DFT results

A H interstitial defect in rhombohedral CsFe$_4$As$_2$ (R$\bar{3}$m) was studied in r2SCAN, where its E$_b$ of one added H atom equals -0.27 eV, its lattice volume expansion due to a single hydrogen interstitial equals 0.3 Å3, its change in total magnetization of the cell upon insertion of one H atom equals -0.62 μ_B and its net moment loss −ΔM on addition of one H atom equals 0.62 μ_B.
triclinic CuTiF$_6$ (copper(II) hexafluorotitanate) (P$\bar{1}$) was studied in r2SCAN+rVV10, where its volumetric mass density equals 3.90 g/cm³, its E$_{compound}$ − E$_{competing}$ phases equals -20 meV atom⁻¹ and its atomization energy per atom equals 4.80 eV atom⁻¹.